Calculations on the $\mathrm{V_{N}}$–$\mathrm{Ge_{Al}}$ center in wurtzite AlN in P6$_3$mc, #186 (charge +1, spin 1/2, about Cs symmetry, nucleus: N with 4 Al at 1.86 to 1.92 Å, 4.36 Å from the atom with the most spin, mean of 2 alike) with HSE06 hybrid DFT yield an a$_{iso}$(¹⁴N) of 8.90 MHz, a ¹⁴N anisotropic hyperfine constant b (A∥ = a + 2b) of 1.26 MHz, a ¹⁴N nuclear quadrupole coupling constant of 0.37 MHz, a quadrupole asymmetry parameter of 0.15, an atomic spin population (Voronoi partitioning) of 0.026 electrons and a l = 0 projected spin population in the atom's PAW sphere of 0.003 electrons.
Calculations on the $\mathrm{Mn_{Ga}}$–$\mathrm{As_{N}}$ center in wurtzite GaN in P6$_3$mc, #186 (charge -1, spin 5/2, about C3v symmetry, nucleus: N with 4 Ga at 1.96 to 1.99 Å, 2.68 Å from the atom with the most spin) with PBEsol on HSE06 geometries yield an a$_{iso}$(¹⁴N) of 7.14 MHz, a ¹⁴N anisotropic hyperfine constant b (A∥ = a + 2b) of 0.36 MHz, a ¹⁴N nuclear quadrupole coupling constant of 0.11 MHz and an atomic spin population (Voronoi partitioning) of 0.053 electrons.